Computed values

BaCu2TiS3Se [P1]; PET-OMat-S (machine-learned potential); average volume per atom: 24 A^3/atom
cubic TaIrSi [F-43m], (001) in-plane biaxial strain of -0.75%; GGA-PBEsol; E$_{strain}$: 1.764 meV/atom; ⟨σ$_∥$⟩ (tension positive): -2.150 GPa
tetragonal perovskite barium titanium oxide, (110) in-plane biaxial strain of -2.4%; r²SCAN; unit-cell parameter a: 3.950 Å; c lattice constant: 4.014 Å; theoretical density: 6.187 g/cm^3; mean nearest-neighbour (NN) spacing: 2.080 Å; vs experimental value: unstrained BaTiO3 (tetragonal perovskite, P4mm): a = 3.99, c = 4.03 Å; unstrained BaTiO3 (tetragonal, P4mm): density 6000 kg/m³
cubic TaNb$_3$C$_4$ [Pm-3m]; GGA-PBEsol; density of states within about 0.2 eV of the Fermi energy: 0.354 states/eV per atom